Within PBE, rhombohedral La₂PbHfO₆ (No. 148) (2 GPa) is found to have a calculated energy band gap of 2.45 eV. Within PBEsol, Ce2RuAlO6 (P4/mmm) (at 10 GPa) is found to have a spin polarization around the Fermi energy of 81.64 % and a maximum site-projected spin moment of 0.774 μ_B.